Calculated properties

[PW91] monoclinic Al3Ga4Sb7 (Cm), neutral antimony-on-gallium antisite (Sb_{Ga}) (site 4 of 4), pure-element reservoirs, 42-atom supercell (remark: doubtful: it includes the strain energy of another functional's geometry): E_f = 1.82 eV
[PBEsol] orthorhombic Ga3As2Sb (Imm2), (010) surface, d_slab = 6.2 Å: surface energy σ = 0.69 J/m^2
[HSE06@PBE] monoclinic GeSiO4 (P21), (100) surface, d_slab = 4.4 Å: calculated minimum vertical band gap = 6.232 eV
[HSE03] cadmium selenide, (10-10)-oriented film, thickness ≈ 11 Å: valence band maximum below the vacuum level = 6.02 eV
[PBE] TaNb2BiO10 (Amm2), Sn substituting for Nb (site 1 of 2), 1 in 4: total magnetic moment per cell = 0.996 μB, maximum atom-resolved spin moment = 0.157 μB
[PBE] GaAl2F9 (Cmmm), S substituting for F (site 4 of 4), 1 in 18: total magnetic moment per cell = 1 μB, maximum atom-resolved spin moment = 0.474 μB
[PBE] rhombohedral Ge2SiN4 (R3m), neutral silicon vacancy (V_{Si}) (4-fold site), cell size N_atoms = 28: average outward relaxation of the first-neighbor shell around the defect = 0.206 Å, maximum host-atom displacement = 0.210 Å
[PBE] diamond-cubic germanium, (111) surface, 16.6 Å layer with hydrogen surface passivation: surface formation energy with respect to the bulk and H2 molecules = 0.296 J/m^2
[PBEsol] cubic Ga4As3P (P-43m), phosphorus-site antimony (Sb_{P}), sublattice concentration 1/4: unit-cell edge length a = 5.645 Å, average distance from the dopant site to its 4 nearest neighbors = 2.598 Å, atomic volume change ΔΩ/Ω_0 = 2.208 %
[HSE06] rock salt potassium chloride (Fm-3m): calculated band-gap energy = 6.66 eV; vs experiment: band gap 8.4 eV (rocksalt)
[PBE] alpha-aluminum sulfide (P61), sulfur-site arsenic (As_{S}) (site 2 of 3), sublattice concentration 1/18: unit-cell edge length a = 6.630 Å, lattice constant c = 17.54 Å, average distance from the dopant site to its 3 nearest neighbors = 2.530 Å, atomic volume change ΔΩ/Ω_0 = 1.499 %
[PBE] Ti2SiGe (C2/m), (010) surface, 3.7 Å film: E_vac − E_F = 3.82 eV
[PBE] fcc platinum, neutral oxygen interstitial defect (O_{i}), cell size N_atoms = 27: electronic density of states near the Fermi level (within about 0.4 eV) = 1.341 states/eV per atom
[PBEsol] trigonal AlInPAs (P3m1), (11-20) surface, d_slab = 4.1 Å: valence band maximum below the vacuum level = 5.70 eV
[LDA] orthorhombic PZT 50/50 (Amm2), (010) surface, d_slab = 12.0 Å (remark: doubtful: it includes the strain energy of another functional's geometry): surface energy σ = 1.12 J/m^2
[PBEsol] ScInGaN3 (P3m1): incompressibility = 204 GPa
[PBEsol] monoclinic Sn8AuPd (C2), tin-site bismuth (Bi_{Sn}) (site 1 of 2), sublattice concentration 1/24: unit-cell edge length a = 6.540 Å, b lattice parameter = 11.51 Å, lattice constant c = 6.474 Å, average distance from the dopant site to its 4 nearest neighbors = 3.016 Å, atomic volume change ΔΩ/Ω_0 = 0.629 %
[rVV10] rhombohedral molybdenum disulfide: unit-cell edge length a = 3.217 Å, lattice constant c = 18.48 Å, density = 4.813 g/cm³, mean nearest-neighbour (NN) spacing = 2.435 Å, average spacing between adjacent layers = 6.160 Å; vs experiment: a = 3.16, c = 18.45 Å (rhombohedral), density 5.0098 g/cm³ (3R, single crystal)
[LDA] hexagonal Ga2TeSe (P63mc), freestanding sheet, thickness of 3 layers: CBM effective mass = 0.13 mₑ
[AM05] MnP-type platinum silicide, neutral silicon interstitial (Si_{i}), in the silicon-rich limit, using a cell of 32 atoms (remark: doubtful: it includes the strain energy of another functional's geometry): E_f = 4.33 eV
[AM05] wurtzite-derived zinc silicon nitride, (100) surface, d_slab = 13.1 Å: valence band maximum below the vacuum level = 5.47 eV
[MACE-MPA-0 (machine-learned potential)] CrMnTe2 (R3m), (11-20) surface, 4.4 Å film: surface energy σ = 0.27 J/m^2
[PBE+U] rutile (titanium dioxide), (100) surface, d_slab = 9.2 Å: CBM depth below vacuum = 4.73 eV; vs experiment: TiO2 (rutile, P42/mnm): electron affinity 4 eV
[PBEsol] cubic AuPtNb6 (Pm-3): mean atomic volume = 17.2 Å^3/atom
[r2SCAN] orthorhombic GeSi5 (Cmc21), neutral silicon vacancy (V_{Si}) (site 5 of 5), cell size N_atoms = 36: average outward relaxation of the first-neighbor shell around the defect = -0.071 Å, maximum host-atom displacement = 0.457 Å
[r2SCAN] trigonal Al2Ta3Ti3C4 (P3m1), titanium-site silver (Ag_{Ti}) (site 3 of 3), with 16.7% silver: unit-cell edge length a = 3.113 Å, lattice constant c = 18.77 Å, average distance from the dopant site to its 3 nearest neighbors = 2.447 Å, atomic volume change ΔΩ/Ω_0 = 0.875 %
[PBE+D3(BJ)] WMoS2Se2 (Cm), sheet, 2 layers (remark: doubtful): CBM depth below vacuum = 3.84 eV
[PBEsol] cubic Pt3PdTi4Si4 (P-43m): mean atomic volume = 16.6 Å^3/atom
[HSE06@PBE] monoclinic molybdenum sulfide selenide (C2/m), freestanding sheet, thickness of 2 layers: CBM depth below vacuum = 3.66 eV
[PBEsol] rutile-type silica, (001) surface, d_slab = 5.4 Å (remark: doubtful: it includes the strain energy of another functional's geometry): surface energy σ = 1.76 J/m^2; vs experiment: SiO2 (amorphous): mean surface energy 0.26 J/m² (siloxane (Si-O-Si) surface)
[PBEsol] hexagonal Zr4Hf8Lu3Y (P-6m2): density = 10.84 g/cm³, mean nearest-neighbour (NN) spacing = 3.126 Å, unit-cell edge length a = 6.453 Å, lattice constant c = 10.22 Å, average distance from Lu to its 12 nearest neighbors = 3.226 Å, average distance from Y to its 12 nearest neighbors = 3.232 Å
[LDA] MoWTa, (100)-oriented film, around 8 Å in thickness, indices relative to the ordered structure's axes, outermost Mo exchanged for Nb: electronic density of states near the Fermi level (within about 0.2 eV) = 1.107 states/eV per atom